According to LDA, the (100) face of orthorhombic Y3Ir in Pnma (7.2 Å film) has a work function Φ of 2.51 eV.